Simulation summary

PBE+D3(BJ) gives SnCdO2 in P4mm (at a pressure of 4.5 GPa) (remark: doubtful: the gap is so narrow that the bands may be inverted) an electron band mass of 0.35 m_0. GLLB-SC gives ordered LiTa0.5Nb0.5O3 in R3 (under uniaxial strain of -3% in the [0001] direction) (remark: doubtful) an electron band mass of 1.87 m_0. PBEsol predicts that PbHgS2 in P-4m2 has an electron band mass of 0.26 m_0. PBEsol gives ordered KTa0.5Nb0.5O3 in P4/mmm (remark: doubtful) an electron band mass of 0.39 m_0. PBEsol gives Al3P2As in P3m1 (+2.25% shear strain between [11-20] and [1-100]) (remark: doubtful) an electron band mass of 0.32 m_0. PBEsol+U predicts that KCuO in I4/mmm has an electron band mass of 0.61 m_0. PBEsol gives In2GeSiO7 in Cm (biaxial ε_∥ = +2.4%, (001) plane) an electron band mass of 0.28 m_0. PBE gives Hf2Sn3O10 in Cmmm an electron band mass of 0.32 m_0. MS2 predicts that BAl3P2As2 in Pmm2 (remark: doubtful) has an electron band mass of 0.33 m_0. PBE gives HfSnO4 in P2_1/m an electron band mass of 0.42 m_0. PBE gives ordered Ge2.5Si0.5N4 in R-3m an electron band mass of 0.39 m_0. r2SCAN gives ScYN2 in P4/mmm (remark: doubtful) an electron band mass of 0.23 m_0.